DFT results

HSE06@PBE run on Rb2AgSbBr6 (Fm-3m) finished: theoretical band-gap energy = 1.56 eV
DFT-PBE run on Hg3SSeTe (P3m1), under biaxial strain of +1.6% in the (0001) plane finished: unit-cell edge length a = 4.534 Å, cell parameter along the c axis = 10.82 Å, calculated density = 7.244 g/cm3, average nearest-neighbor distance = 2.697 Å, shortest Te–X distance (X in the first shell) = 2.838 Å, longest center-to-vertex distance in the Te coordination polyhedron = 2.866 Å
LAK run on cubic perovskite SrHfO3 (remark: doubtful) finished: harmonic average of the effective mass of holes over crystal directions = 1.255 m_e
DFT-PBE run on In2BPSb2 (P3m1) finished: min. optical phonon freq. at Γ (imag. as negative) = 33.18 cm-1